First-principles data

According to optPBE-vdW, neutral interstitial Cr (Cr_i) in MnCr2GeSe6 [R3, #146] (30-atom simulation cell) has a density of states within about 0.4 eV of the Fermi level of 0.366 states/eV per atom, a spin polarisation near the Fermi level of 45.70 %, a net spin moment of the cell of 32.49 μB and a largest spin moment on one atom of 3.964 μB.